Simulation summary

We ran derived from a symmetry test for piezoelectricity on BaO (space group P63/mmc) and found that its clamped piezoelectric film sensing FoM is 0.0 GV/m.